According to PBEsol, Cs2TeCl2Br4 (I4/mmm, No. 139) has an E_f of -1.3 eV atom⁻¹. According to r2SCAN, V5RhCd2 (P-4m2, No. 115) has a V/N of 15 Å^3/atom. At the HSE06 level, MnNi2In3 (P4/mmm) shows a calculated VBM–CBM gap of 0.0 eV. At the PBEsol level, Pt4Mg3Al (I4/mmm) shows a calculated VBM–CBM gap of 0.0 eV. According to HSE06, Sr3MnN3 (P63/m, No. 176) (-1% (0001) biaxial strain) has a magnetic moment of 0.3 μB/atom. At the r2SCAN level, Mn5FeCo6 (Cmmm, No. 65) (remark: doubtful) shows a spin polarization near EF of 55.50 %. At the r2SCAN+rVV10 level, platinum disulfide (PtS2) (P63mc, No. 186) shows an elastic tensor component C33 of 33.76 GPa, an elastic tensor component C44 of 15.09 GPa and a ν_VRH of 0.251. According to M06-2X, AlSiSb (P3m1, No. 156) (-3% (11-20) biaxial strain) has a calculated VBM–CBM gap of 2.3 eV. According to PBEsol, CdMgSeTe (R3m, No. 160) has a hole effective mass (harmonic mean over directions) of 0.246 m0, an isotropic shear modulus μ (Hill approximation) of 13.89 GPa, a Young's modulus E in the Hill approximation of 37.60 GPa, an elastic tensor component C11 of 67.47 GPa and an elastic tensor component C12 of 34.40 GPa. At the LDA level, SrMnSO6 (P312, No. 149) (remark: doubtful: it includes the strain energy of another functional's geometry) shows an E_f of -2.1 eV atom⁻¹. At the PBEsol level, Cu2SiSe3 (Cc, No. 9) (+3% (100) biaxial strain) shows a strong-absorption onset (α = 10 μm⁻¹) of 0.984 eV, a reflectance R at λ = 589 nm of 33.50 %, a n(589 nm) of 3.301, an extinction coefficient at 589 nm of 1.165, a n(193 nm) of 2.092 and an extinction coefficient at 193 nm of 2.018. At the HSE06 level, ZrCoGe (Pnma, No. 62) ((001) biaxial strain, ε∥ = +1%, ε⊥ = 0) shows a calculated VBM–CBM gap of 0.0 eV.